Compound & Symmetry & Functional & Remark & Result \\
\hline
Cd4Se3Te & R3m & Stillinger-Weber (force field) & without LO-TO splitting & highest-frequency Γ mode without LO–TO splitting 252 cm-1 \\
GaAl$_7$N$_4$P$_4$ & R3m & HSE06 & - & mean atomic volume 15.0 Å3/atom \\
OsHBr6 & C2/m & r²SCAN+D3(BJ) & - & mean atomic volume 26.9 Å3/atom \\
defect chalcopyrite MgGa$_2$Se$_4$ & - & r2SCAN & - & electron band mass 0.21 m_0 \\
Cd4STe3 & Pmm2 & PBEsol & - & heat of formation -0.43 eV per atom \\
TiPt2S3Se3 & Cm & HSE06+D3(BJ) & - & theoretical direct gap E$_g$,dir 1.250 eV \\
FrRbLuInI$_6$ & F$\bar{4}$3m & PBEsol & doubtful: the cell and its end members may not have kept one structure & Fr$_2$LuInI$_6$–Rb$_2$LuInI$_6$ mixing energy (Fm$\bar{3}$m endmembers as reference) 0.034 meV per atom \\
Ti$_4$SbN$_2$S & P$\bar{6}$m2 & LDA & - & heat of formation -1.70 eV per atom \\
Ti3Mo5 & Im-3m & r²SCAN+SOC & - & electronic density of states near the Fermi level (within about 0.2 eV) 1.289 states/eV per atom \\
ordered Ta$_{0.5}$Nb$_{1.5}$Au$_3$ & Amm2 & r²SCAN+SOC & doubtful: it includes the strain energy of another functional's geometry & heat of formation -0.16 eV per atom \\
ordered Hg$_{0.25}$Zn$_{0.75}$Se & R3m & PET-OMat-S (machine-learned potential) & - & mean atomic volume 25.3 Å3/atom \\
L12 CrNi$_3$ & Pm$\bar{3}$m & PBEsol & - & electronic density of states near the Fermi level (within about 0.4 eV) 1.208 states/eV per atom; spin polarization near E$_F$ 65.32 %; maximum spin magnetic moment on a single atom 2.019 μ_B \\